Calculated properties

Within RPBE//rev-vdW-DF2, the reaction Rh(EtCp)(chd)* + O* → Rh(cyclo[CH2CHCHCHCHCH])(EtCp)* + OH* on Rh(100) (chd: 1,3-cyclohexadiene) (remark: this method puts whole depositions too far uphill; an adsorbate's ring lies on the surface, and has nearly left its metal) is found to have a ΔE_rxn (species adsorbed separately) of -2.17 eV.